Simulation summary

crystal & space group & case & functional & surface formation energy [J/m2] \\
\hline
Cd3F2Br4 & I4/mmm & (100) surface, 15.8 Å film & PET-MAD-S 1.6 (machine-learned potential) & 0.14 \\
In2AlNSb2 & I-4m2 & (100) surface, 8.2 Å film & PBEsol & 0.40 \\